crystal, symmetry, system, functional, DOS within ~0.4 eV of EF [states/eV per atom]
Sc₃InS, "Pm3̄m, no. 221", "neutral vacant scandium site (Va(Sc)), 40-atom supercell", DFT-PBEsol, 0.577
ZrCu₇Al₅, "Cm, no. 8", "cadmium incorporated on the aluminum sublattice (Cd(Al)) (next to 5 Al, 8 Cu and 1 Zr), 1 in every 10 substituted", HSE03, 0.262